{"formula": "cubic Zn₃MgPo₄", "sg": "P4̄3m, No. 215", "xc": "GGA-PBEsol", "enthalpy of formation [eV/atom]": -0.24}
{"formula": "monoclinic HgCd₃SSe₃", "sg": "Pm, No. 6", "xc": "r²SCAN", "enthalpy of formation [eV/atom]": -0.62}
{"formula": "AuHg2GaTe4", "sg": "I-4", "xc": "PBEsol+D3(BJ)", "remark": "doubtful: it includes the strain energy of another functional's geometry", "enthalpy of formation [eV/atom]": -0.09}
{"formula": "rhombohedral Ga₇P₂As₂Sb₃", "sg": "R3m, No. 160", "xc": "vdW-DF", "remark": "doubtful: it includes the strain energy of another functional's geometry", "enthalpy of formation [eV/atom]": -0.21}
{"formula": "rhombohedral Hg₂Mg₅Se₇", "sg": "R3m, No. 160", "xc": "PBEsol+D3", "remark": "doubtful: it includes the strain energy of another functional's geometry", "enthalpy of formation [eV/atom]": -0.93}
{"formula": "In2AlGa3Se6", "sg": "P-1", "case": "P-1 order with 40% unlike pairs", "xc": "rev-vdW-DF2", "enthalpy of formation [eV/atom]": -0.54}
{"formula": "tetragonal Cd₄SnSeTe₄", "sg": "I4/mmm, No. 139", "xc": "GGA-PBEsol", "enthalpy of formation [eV/atom]": -0.30}
{"formula": "TiNiCu2", "sg": "F-43m", "xc": "HSE", "enthalpy of formation [eV/atom]": -0.08}
{"formula": "orthorhombic Co₃Ag₃Mo₂", "sg": "Amm2, No. 38", "xc": "PET-OMat-S (machine-learned potential)", "enthalpy of formation [eV/atom]": 0.49}
{"formula": "monoclinic In₂Na₂S₃Te", "sg": "C2, No. 5", "xc": "GGA-PBEsol", "enthalpy of formation [eV/atom]": -0.77}
{"formula": "orthorhombic InMnSi", "sg": "Pnma, No. 62", "xc": "r2SCAN+rVV10", "enthalpy of formation [eV/atom]": 0.35}
{"formula": "NiAu5In2", "sg": "Pmm2", "xc": "r²SCAN", "enthalpy of formation [eV/atom]": -0.10}
{"formula": "CuAl2-type iron digermanide", "xc": "GGA-PBEsol", "enthalpy of formation [eV/atom]": -0.16}
{"formula": "Ti3Co3IrAl", "sg": "C2221", "xc": "GGA-PBEsol", "enthalpy of formation [eV/atom]": -0.61}
{"formula": "monoclinic CoNb₂Sb", "sg": "P2₁/m, No. 11", "xc": "GGA-PBEsol", "enthalpy of formation [eV/atom]": -0.15}
{"formula": "cubic Pd₂HfCd", "sg": "Fm3̄m, No. 225", "xc": "SCAN", "enthalpy of formation [eV/atom]": -0.65}
{"formula": "monoclinic C₁₂H₈AgN₅O₃", "sg": "C2, No. 5", "xc": "GGA-PBEsol", "remark": "doubtful: it includes the strain energy of another functional's geometry", "enthalpy of formation [eV/atom]": 0.01}
{"formula": "tetragonal Be₄NaAs₃", "sg": "P4/mmm, No. 123", "xc": "r2SCAN+SOC", "remark": "doubtful: it includes the strain energy of another functional's geometry", "enthalpy of formation [eV/atom]": -0.30}
{"formula": "Au3AlSbP", "sg": "P21/m", "xc": "PET-MAD-S 1.6 (machine-learned potential)", "enthalpy of formation [eV/atom]": -0.03}
{"formula": "tetragonal Ni₉Co₂Cr", "sg": "P4/mmm, No. 123", "xc": "GGA-PBEsol", "enthalpy of formation [eV/atom]": 0.02}
{"formula": "cubic CoUBa₂S₆", "sg": "Fm3̄m, No. 225", "xc": "HSE", "remark": "doubtful: it includes the strain energy of another functional's geometry", "enthalpy of formation [eV/atom]": -1.63}
{"formula": "hexagonal Ru₂Te", "sg": "P6₃/mmc, No. 194", "xc": "HSE", "enthalpy of formation [eV/atom]": 0.34}
{"formula": "triclinic Ag₂SrGeS₂Se₂", "sg": "P1, No. 1", "case": "P1 configuration, 50% heteroatomic pairs", "xc": "HSE", "enthalpy of formation [eV/atom]": -0.81}
{"formula": "tetragonal AgMg₂EuSi", "sg": "I4mm, No. 107", "xc": "SevenNet-0 (machine-learned potential)", "enthalpy of formation [eV/atom]": -0.31}
{"formula": "rhombohedral ZnSrAsH", "sg": "R3̄m, No. 166", "xc": "r²SCAN", "enthalpy of formation [eV/atom]": -0.83}
{"formula": "trigonal MoTi₃Se₈", "sg": "P3̄m1, No. 164", "xc": "MACE-MPA-0 (machine-learned potential)", "remark": "doubtful: it includes the strain energy of another functional's geometry", "enthalpy of formation [eV/atom]": -0.92}
{"formula": "orthorhombic Na₂BrI", "sg": "Imma, No. 74", "xc": "SevenNet-l3i5 (machine-learned potential)", "enthalpy of formation [eV/atom]": -1.50}
{"formula": "orthorhombic AlRuTi", "sg": "Amm2, No. 38", "xc": "r²SCAN", "enthalpy of formation [eV/atom]": -0.47}
{"formula": "rhombohedral TlHf₂N", "sg": "R3m, No. 160", "xc": "RPA@PBEsol", "remark": "doubtful: it includes the strain energy of another functional's geometry", "enthalpy of formation [eV/atom]": -0.88}
{"formula": "triclinic C₇H₆BrN₃O₄S₂", "sg": "P1, No. 1", "xc": "r2SCAN+D3(BJ)-ATM", "enthalpy of formation [eV/atom]": -0.35}
{"formula": "AlGaNAs", "sg": "Pmm2", "case": "Pmm2 order with 22% unlike pairs", "xc": "HSE", "remark": "doubtful: it includes the strain energy of another functional's geometry", "enthalpy of formation [eV/atom]": -0.43}
{"formula": "tetragonal Ga₃NbTa₄", "sg": "I4/mmm, No. 139", "xc": "GGA-PBEsol", "enthalpy of formation [eV/atom]": -0.15}